DFT results

Q: What does DFT (PBE) give for LiLa4CoO8 (Cmmm)?
A: The density is 6.82 g/cm³, the energy above competing phases is 32 meV/atom and the cohesive energy is 6.30 eV/atom.

Task: estimate the DFT (r2SCAN) result for AuVO4 (C2/c, #15).
Answer: density 6.93 g/cm³, energy above competing phases 1 meV/atom and cohesive energy 4.74 eV/atom

Task: estimate the DFT (PBE) result for CsNa5O3 (P4/nmm, #129).
Answer: density 3.06 g/cm³ and cohesive energy 2.87 eV/atom

Task: estimate the DFT (r2SCAN) result for HfW2O6 (P42/mnm, #136) (spin-restricted).
Answer: density 10.19 g/cm³, cohesive energy 6.87 eV/atom and states at Fermi level 0.25 per eV per atom

Q: What does DFT (PBE) give for BaLaON (P21/c, #14)?
A: The density is 6.30 g/cm³, the energy above competing phases is 57 meV/atom and the cohesive energy is 5.48 eV/atom.

Q: What does r²SCAN+D4 give for As5N2S8Br5 (P1, #1)?
A: The density is 3.15 g/cm³ and the energy above competing phases is 200 meV/atom.

Task: estimate the DFT (PBE) result for Sc2RhPd (Fm-3m, #225).
Answer: density 7.09 g/cm³, energy above competing phases 13 meV/atom, cohesive energy 5.36 eV/atom and states at Fermi level 0.59 per eV per atom

Q: What does DFT (r2SCAN) give for half-Heusler TaRhSn?
A: The density is 11.47 g/cm³, the energy above competing phases is -111 meV/atom and the cohesive energy is 6.08 eV/atom.

Q: What does DFT (r2SCAN) give for ordered Zr0.5Ti0.5Rh2Sn (P4/mmm, #123)?
A: The density is 10.09 g/cm³, the cohesive energy is 5.64 eV/atom and the states at Fermi level is 0.51 per eV per atom.

Q: What does DFT (PBE) give for antimony(III) oxide fluoride (Pmn21, #31)?
A: The density is 5.11 g/cm³ and the cohesive energy is 4.03 eV/atom.

Q: What does DFT (r2SCAN) give for RaYMn2O5 (P2221, #17)?
A: The density is 6.79 g/cm³, the energy above competing phases is 161 meV/atom and the cohesive energy is 5.52 eV/atom.

Q: What does DFT (r2SCAN) give for CaMgSn (F-43m, #216)?
A: The density is 3.57 g/cm³, the energy above competing phases is 285 meV/atom, the cohesive energy is 2.72 eV/atom and the states at Fermi level is 0.08 per eV per atom.